Within HISS+SOC, AgS2(001) (No. 205) (6.1 Å thick) (remark: doubtful: it includes the strain energy of another functional's geometry) is found to have a surface formation energy of 0.26 J m-2.
Within LDA, La2FeCoCGe2(010) (No. 8) (6.0 Å thick) (remark: doubtful: it includes the strain energy of another functional's geometry) is found to have a surface formation energy of 1.85 J m-2.
The (110) surface of TiNi4 (I4/m) (4.0 Å film) was studied in HSE (remark: doubtful: it includes the strain energy of another functional's geometry), where its surface formation energy equals 2.45 J m-2.
The (100) surface of Na5HCl4 (I4/mmm) (3.9 Å film) was studied in GGA-PBEsol, where its surface formation energy equals 0.29 J m-2.